Cs2CdCr4O14·2H2O (P-1) by DFT (r2SCAN) (remark: without LO-TO splitting) → highest zone-center phonon 3437 cm-1
Ca2SnBr6 (P-31m) by r²SCAN+rVV10 (remark: without LO-TO splitting) → highest zone-center phonon 212 cm-1
BaNi(SO4)2 (C2/m) by r²SCAN+U (remark: without LO-TO splitting) → highest zone-center phonon 1247 cm-1
NiMnTeS (R3m) by r²SCAN+rVV10 (remark: without LO-TO splitting) → highest zone-center phonon 336 cm-1
RbHoO2 (R-3m) by DFT (r2SCAN) (remark: without LO-TO splitting) → highest zone-center phonon 487 cm-1
NaMg2(SeO3)2(OH) (Pnma) by DFT (r2SCAN) (remark: without LO-TO splitting) → highest zone-center phonon 3804 cm-1
Rb2Ni3S4 (Fmmm) by DFT (r2SCAN) (remark: without LO-TO splitting) → highest zone-center phonon 376 cm-1
orthorhombic perovskite CaCrO3 by r²SCAN+U (remark: without LO-TO splitting) → highest zone-center phonon 791 cm-1
Cs3SnF7 (P4/mbm) by DFT (r2SCAN) (remark: has imaginary modes; without LO-TO splitting) → highest zone-center phonon 569 cm-1
Na3FeO3 (P21/c) by r²SCAN+U (remark: without LO-TO splitting) → highest zone-center phonon 709 cm-1
KZn4Sb3O12 (R3) by DFT (r2SCAN) (remark: without LO-TO splitting) → highest zone-center phonon 716 cm-1
Li8Nb2O9 (P-1) by DFT (r2SCAN) (remark: without LO-TO splitting) → highest zone-center phonon 827 cm-1
Sn(SeO3)2 (Pa-3) by DFT (r2SCAN) (remark: without LO-TO splitting) → highest zone-center phonon 876 cm-1
Ca2V2O7 (calcium pyrovanadate) (P-1) by DFT (r2SCAN) (remark: without LO-TO splitting) → highest zone-center phonon 945 cm-1
MgCoP4O12 (C2/c) by r²SCAN+U (remark: without LO-TO splitting) → highest zone-center phonon 1338 cm-1
W2Te3Se (Pm) by r²SCAN+rVV10 (remark: without LO-TO splitting) → highest zone-center phonon 281 cm-1